Simulation summary

- MoW2NbSe8 (#25), -3% uniaxial strain along [001]: GFN1-xTB (tight binding) theoretical band gap 0.00 eV
- WNb3Ti2N6 (#156): rev-vdW-DF2 theoretical band gap 0.00 eV